First-principles data

crystal, space group, theory, isochoric specific heat at 298 K [J/(g K)]
Ag2ScInO4, P-3m1, r²SCAN, 0.369